DFT results

We ran r²SCAN on Fe5Co2Al7 (102) (P2/m, no. 10) and found that its work function Φ is 4.40 eV.
When Co2MnSi (010) (Imm2, no. 44) is calculated with r²SCAN, the work function Φ is 4.55 eV.
When ScCrCAs (21-30) (P6_3mc, no. 186) is calculated with r²SCAN, the work function Φ is 4.10 eV.
When AgAsSe (010) (Pnma, no. 62) is calculated with r2SCAN+rVV10, the work function Φ is 5.21 eV.
When Y2Cr2C3 (20-1) (C2/m, no. 12) is calculated with r²SCAN, the work function Φ is 3.19 eV.
When RuCuZn2 (001) (I4/mmm, no. 139) is calculated with r²SCAN, the work function Φ is 4.51 eV.
When Cr2FeP3 (102) (P2_1/c, no. 14) is calculated with r²SCAN, the work function Φ is 4.81 eV.
We ran r²SCAN on 4H-germanium (10-10) and found that its work function Φ is 4.70 eV. When Ge (Fd-3m) is measured, the work function is 4.62 eV (mean of literature values).
When Cr2Mn3 (101) (I4/mmm, no. 139) is calculated with r2SCAN+rVV10, the work function Φ is 4.01 eV.
When Na2ZnSn (100) (Cmcm, no. 63) is calculated with r²SCAN, the work function Φ is 2.58 eV.
We ran r²SCAN on TaMnAl (101) (Cmcm, no. 63) and found that its work function Φ is 4.39 eV.
We ran r²SCAN on the (0001) surface of Th2Mn3Al (R-3m) and found that its work function Φ is 3.12 eV.
When the (001) surface of Fe5B2Sb (I4/mcm) is calculated with r²SCAN, the work function Φ is 4.67 eV.
We ran r²SCAN on LuFe4P2 (201) (P4_2/mnm, no. 136) and found that its work function Φ is 4.05 eV.
When Mg3Sb2S (11-21) (P-6m2, no. 187) is calculated with r2SCAN+rVV10, the work function Φ is 5.31 eV.
When AlB2-type zirconium diboride (11-20) (P6/mmm, no. 191) is calculated with r²SCAN, the work function Φ is 4.02 eV. Experimentally, ZrB2 (P6/mmm) has a work function of 3.74 eV (298 K).
We ran r²SCAN on ScNi3H (10-10) (P6_3/mmc, no. 194) (spin-paired calculation) and found that its work function Φ is 3.61 eV.
We ran r²SCAN on the (011) surface of Ca2BiO4 (Pbam) and found that its work function Φ is 3.94 eV.
We ran r²SCAN on Nb2Fe (105) (I4/mmm, no. 139) and found that its work function Φ is 4.16 eV.
When A15 triniobium aluminide (310) (Pm-3n, no. 223) is calculated with PBEsol, the work function Φ is 4.12 eV.
We ran r²SCAN on Zr2Nb2C3 (31-1) (C2/m, no. 12) and found that its work function Φ is 3.77 eV.
We ran r²SCAN on the (210) surface of Sc2FeRh (Fm-3m) and found that its work function Φ is 3.21 eV.
We ran r²SCAN on the (110) surface of LaCoGe (I41md) and found that its work function Φ is 3.46 eV.
When the (100) surface of TaNb4Fe4Si4 (I4/m) is calculated with r²SCAN, the work function Φ is 4.45 eV.
When TaPtCu (010) (Pnma, no. 62) is calculated with r²SCAN, the work function Φ is 4.82 eV.
We ran r²SCAN on LaGaAl (10-12) (P6/mmm, no. 191) and found that its work function Φ is 3.68 eV.
We ran r²SCAN on Nd(CO3)2 (10-1) (C2/c, no. 15) and found that its work function Φ is 7.79 eV.
When the (01-13) surface of Hf2TaC2N (P-3m1) is calculated with r²SCAN, the work function Φ is 3.39 eV.
We ran r²SCAN on CuRh(SO4)2 (112) (C2/m, no. 12) and found that its work function Φ is 6.79 eV.
We ran r²SCAN on Mn2TlAs2 (001) (I4/mmm, no. 139) and found that its work function Φ is 3.96 eV.
We ran r²SCAN on Pd6S (0001) (P-31c, no. 163) and found that its work function Φ is 5.32 eV.
When TiCrSn4 (11-22) (P6_222, no. 180) is calculated with r²SCAN, the work function Φ is 4.06 eV.